r²SCAN+rVV10 gives polar orthorhombic (Pca21) ZrO2 with Sc on 6.25% of the cation sites and compensating vacancies on 1.56% of the O sites ((111) film at -2% biaxial strain, one quasi-random Zr30Sc2O63 cell) a mean Z* of Sc of 3.95 e, a mean Z* of Zr of 5.35 e and a mean Z* of O of -2.67 e. r²SCAN+rVV10 gives tetragonal (P42/nmc) Hf0.5Zr0.5O2 with Sc on 6.25% of the cation sites and compensating vacancies on 1.56% of the O sites (clamped to the polar phase's (111) plane at +2% biaxial strain, in its own lowest orientation, one quasi-random Hf15Zr15Sc2O63 cell) (remark: the tetragonal cell is distorted, and is tetragonal only on average) a mean Z* of Sc of 3.90 e, a mean Z* of Hf of 5.22 e, a mean Z* of Zr of 5.31 e and a mean Z* of O of -2.63 e. r²SCAN+rVV10 gives monoclinic (P21/c) HfO2 with Sc on 6.25% of the cation sites and compensating vacancies on 1.56% of the O sites (clamped to the polar phase's (111) plane at +1% biaxial strain, in its own lowest orientation, one quasi-random Hf30Sc2O63 cell) a mean Z* of Sc of 3.91 e, a mean Z* of Hf of 5.13 e and a mean Z* of O of -2.57 e. r²SCAN+rVV10 gives wurtzite GaN with 33.3% Sc on the cation sublattice, the Sc atoms filling neighboring basal planes in turn (Ga32Sc16N48 periodic cell, no epitaxial constraint, relaxed lattice) an average Born effective charge of Sc perpendicular to the c axis of 3.14 e, a mean Z*33 of Sc (3 ∥ c) of 3.09 e, an average Born effective charge of Ga perpendicular to the c axis of 2.71 e, a mean Z*33 of Ga (3 ∥ c) of 2.84 e, an average Born effective charge of N perpendicular to the c axis of -2.85 e and a mean Z*33 of N (3 ∥ c) of -2.92 e. r²SCAN+rVV10 gives Sc- and F-doped o-HfO2 (Pca2₁), Sc on 6.25% of cation sites and F on 3.12% of anion sites (cell and ions relaxed to zero stress, single Hf30Sc2O62F2 SQS cell) a mean Z* of Sc of 3.94 e, a mean Z* of Hf of 5.18 e, a mean Z* of O of -2.58 e and a mean Z* of F of -1.54 e. r²SCAN+rVV10 predicts that tetragonal (P42/nmc) ZrO2 co-doped with 3.12 at.% Sc and 3.12 at.% Nb (cation basis) (cell and ions relaxed to zero stress, single Zr30ScNbO64 SQS cell) has a mean Z* of Sc of 4.10 e, a mean Z* of Zr of 5.46 e, a mean Z* of Nb of 6.14 e and a mean Z* of O of -2.72 e. r²SCAN+rVV10 predicts that the polar Pca2₁ phase of Hf0.5Zr0.5O2 with 6.25 cat.% Sc and compensating vacancies on 1.56% of O sites (cell and ions relaxed to zero stress, single Hf15Zr15Sc2O63 SQS cell) has a mean Z* of Sc of 3.92 e, a mean Z* of Hf of 5.21 e, a mean Z* of Zr of 5.30 e and a mean Z* of O of -2.63 e. r²SCAN+rVV10 predicts that baddeleyite-type (P21/c) HfO2 with Sc substituting 6.25% of the cations, dopant-compensating vacancies on 1.56% of the O sites and additional uncompensated vacancies on 3.12% of the O sites (cell and ions relaxed to zero stress, single Hf30Sc2O61 SQS cell) has a mean Z* of Sc of 4.02 e, a mean Z* of Hf of 5.01 e and a mean Z* of O of -2.60 e. r²SCAN+rVV10 gives the polar Pca2₁ phase of HfO2 with 12.5 cat.% Sc and compensating vacancies on 3.12% of O sites ((001) film, in-plane biaxial strain +2%, a single quasi-random Hf28Sc4O62 configuration) a mean Z* of Sc of 3.92 e, a mean Z* of Hf of 5.14 e and a mean Z* of O of -2.57 e. r²SCAN+rVV10 predicts that polar orthorhombic (Pca21) ZrO2 with Sc on 3.12% of the cation sites and V on 3.12% of the cation sites (stress-free, one quasi-random Zr30ScVO64 cell) has a mean Z* of Sc of 4.11 e, a mean Z* of Zr of 5.39 e, a mean Z* of V of 5.73 e and a mean Z* of O of -2.68 e. r²SCAN+rVV10 predicts that ZrO2:(Sc,Ta) in the polar Pca2₁ phase, on 12.5% and 12.5% of cation sites respectively (cell and ions relaxed to zero stress, single Zr24Sc4Ta4O64 SQS cell) has a mean Z* of Sc of 4.05 e, a mean Z* of Zr of 5.39 e, a mean Z* of Ta of 6.31 e and a mean Z* of O of -2.67 e. r²SCAN+rVV10 predicts that polar orthorhombic (Pca21) Hf0.5Zr0.5O2 with Sc on 18.8% of the cation sites and compensating vacancies on 4.69% of the O sites (stress-free, one quasi-random Hf13Zr13Sc6O61 cell) (remark: the polar phase is strongly distorted; a more distorted form of the stress-free polar phase is lower) has a mean Z* of Sc of 3.94 e, a mean Z* of Hf of 5.15 e, a mean Z* of Zr of 5.27 e and a mean Z* of O of -2.61 e.